First-principles data

Within PBEsol, a neutral Al vacancy (next to 8 Al and 2 Ru) in YRuAl11 (space group P-1) (26-atom cell, from the pure elements) is found to have a defect formation energy of 0.45 eV.

A neutral interstitial O atom in stannite Cu2MnGeSe4 (32-atom supercell, referenced to the pure elements) was studied in r2SCAN, where its defect formation energy equals -0.13 eV.

Within r2SCAN+D3(BJ), a neutral Sc vacancy defect in BaSc2HfO6 (space group Pmc21, No. 26) (40-atom supercell, referenced to the pure elements) (remark: doubtful: it includes the strain energy of another functional's geometry) is found to have a defect formation energy of 13.07 eV.

Within PET-OMAD-S (machine-learned potential), a neutral La-on-Mg antisite defect in MgLaPt4Al2 (space group R-3m, No. 166) (32-atom supercell, referenced to the pure elements) is found to have a defect formation energy of 2.01 eV.

Within r2SCAN, a neutral Cl-on-Cu antisite (4-fold site) in RbCuCl3 (space group I4/mmm) (30-atom cell, from the pure elements) (remark: doubtful: the cells may be in different spin or electronic states, so their differences needn't come from the stated change) is found to have a defect formation energy of 2.34 eV.

A neutral N vacancy defect (next to 1 Hf, 1 Ti and 4 V) in HfTi2VN4 (space group P4mm, No. 99) (32-atom supercell, referenced to the pure elements) was studied in PBEsol (remark: doubtful: the cells may be in different spin or electronic states, so their differences needn't come from the stated change), where its defect formation energy equals 1.80 eV.

A neutral Nb-on-Zr antisite defect in a sheet of HfZrNbS6 (36-atom supercell, referenced to the pure elements) was studied in PBEsol, where its defect formation energy equals 1.43 eV.

Within LDA, a neutral S vacancy defect in ordered GaSe0.5S0.5 (space group R3m, No. 160) (28-atom supercell, referenced to the pure elements) (remark: doubtful: it includes the strain energy of another functional's geometry) is found to have a defect formation energy of 3.32 eV.

Within PBEsol, a neutral Ti vacancy defect (site 3 of 3) in Ti3GaC (space group Cmmm, No. 65) (30-atom supercell, referenced to the pure elements) is found to have a defect formation energy of 3.14 eV.

Within r2SCAN, a neutral Sb-on-In antisite (site 1 of 3) in In3Au4Sb3Bi2 (space group Cm) (36-atom cell, from the pure elements) (remark: doubtful: it includes the strain energy of another functional's geometry) is found to have a defect formation energy of 0.94 eV.

Within HSE06, a neutral Ti-on-Rh antisite defect in Ti4Rh3 (space group R-3, No. 148) (in the rhodium-rich limit, using a cell of 28 atoms) (remark: doubtful: it includes the strain energy of another functional's geometry) is found to have a defect formation energy of 2.89 eV.

A neutral Au-on-Pt antisite defect (next to 2 Au and 10 Pt) in Pt3Au (space group Pmmm, No. 47) (in the platinum-rich limit, using a cell of 32 atoms) was studied in HSE06 (remark: doubtful: it includes the strain energy of another functional's geometry), where its defect formation energy equals -0.15 eV.

Within r2SCAN+rVV10, a neutral Zn vacancy defect in CoNiZnGe (space group F-43m, No. 216) (32-atom supercell, referenced to the pure elements) (remark: doubtful: it includes the strain energy of another functional's geometry) is found to have a defect formation energy of 0.86 eV.

A neutral Zn vacancy defect (site 2 of 6) in Zn6SeTe5 (space group Pm, No. 6) (24-atom supercell, referenced to the pure elements) was studied in LDA (remark: doubtful: it includes the strain energy of another functional's geometry), where its defect formation energy equals 2.48 eV.

Within r2SCAN, a neutral Pt-on-Sn antisite (site 2 of 3) in Ca2RhPt3Sn4 (space group P-4m2) (30-atom cell, from the pure elements) is found to have a defect formation energy of 0.50 eV.

Within LDA+SOC, a neutral Zn vacancy defect in HfIr2Zn (space group Fm-3m, No. 225) (32-atom supercell, referenced to the pure elements) (remark: doubtful: it includes the strain energy of another functional's geometry) is found to have a defect formation energy of 2.71 eV.

Within MACE-MPA-0 (machine-learned potential), a neutral Pd-on-Pt antisite defect in MgPtPdAu (space group Pmmm, No. 47) (32-atom supercell, referenced to the pure elements) is found to have a defect formation energy of -0.05 eV.

A neutral Cu-on-Si antisite defect (site 3 of 3) in Ca2Cu4Si3P (space group P4mm, No. 99) (40-atom supercell, referenced to the pure elements) was studied in LDA (remark: doubtful: it includes the strain energy of another functional's geometry), where its defect formation energy equals 1.26 eV.

Within PBEsol, a neutral Hf vacancy defect (next to 12 Al and 4 Hf) in Hf3WAl8 (space group Cm, No. 8) (36-atom supercell, referenced to the pure elements) is found to have a defect formation energy of 3.18 eV.

Within PET-OMat-S+D3(BJ) (machine-learned potential), a neutral In vacancy defect (site 3 of 8) in In8Te3Se4S (space group P3m1, No. 156) (48-atom supercell, referenced to the pure elements) is found to have a defect formation energy of 2.79 eV.

Within TM, a neutral Rh-on-Si antisite defect (9-fold site) in HfRh6Si4 (space group P-6m2, No. 187) (33-atom supercell, referenced to the pure elements) (remark: doubtful: it includes the strain energy of another functional's geometry) is found to have a defect formation energy of 6.06 eV.

Within r2SCAN+SOC, a neutral interstitial B atom in Ta3W2Mo3 (space group R-3m, No. 166) (32-atom supercell, referenced to the pure elements) (remark: doubtful: it includes the strain energy of another functional's geometry) is found to have a defect formation energy of 1.23 eV.

Within r2SCAN, a neutral Ta vacancy defect (site 3 of 3) in ordered TaAs0.4P0.6 (space group P-6m2, No. 187) (30-atom supercell, referenced to the pure elements) is found to have a defect formation energy of 4.50 eV.

A neutral Ni-on-P antisite defect in CeNi2P2 (space group I4/mmm, No. 139) (25-atom supercell, referenced to the pure elements) was studied in r2SCAN, where its defect formation energy equals 1.51 eV.

Within r2SCAN+D3(BJ), a neutral La interstitial in LaAu4AgGa2 (space group R-3m, No. 166) (32-atom supercell, referenced to the pure elements) (remark: doubtful) is found to have a defect formation energy of 1.43 eV.

Within MS-B86bl, a neutral Ba vacancy defect in Ba2Zr3O8 (space group C2/m, No. 12) (26-atom supercell, referenced to the pure elements) (remark: doubtful: it includes the strain energy of another functional's geometry) is found to have a defect formation energy of 8.90 eV.

A neutral Sr vacancy defect (next to 12 Rh and 6 Zn) in Sr2Rh5Zn5 (space group Pmmm, No. 47) (24-atom supercell, referenced to the pure elements) was studied in r2SCAN, where its defect formation energy equals 3.59 eV.

Within HSE06, a neutral Co interstitial in CoCu3In6 (space group P3m1, No. 156) (30-atom supercell, referenced to the pure elements) (remark: doubtful: it includes the strain energy of another functional's geometry) is found to have a defect formation energy of -0.37 eV.

Within PBEsol, a neutral Ba vacancy defect in BaZnGa2Al (space group I-4m2, No. 119) (25-atom supercell, referenced to the pure elements) is found to have a defect formation energy of 3.43 eV.

A neutral O vacancy defect (site 1 of 2) in FeSb2O6 (space group P42/mnm, No. 136) (36-atom supercell, referenced to the pure elements) was studied in r2SCAN+rVV10 (remark: doubtful: it includes the strain energy of another functional's geometry), where its defect formation energy equals 3.52 eV.

Within r2SCAN+D4, a neutral Zn vacancy (site 1 of 2) in Mg2HgZn2Se5 (space group Cm) (30-atom cell, from the pure elements) is found to have a defect formation energy of 3.87 eV.

A neutral Sn-on-Cd antisite defect in CdSnGe2O7 (space group Imma, No. 74) (44-atom supercell, referenced to the pure elements) was studied in BLYP (remark: doubtful: it includes the strain energy of another functional's geometry), where its defect formation energy equals 1.21 eV.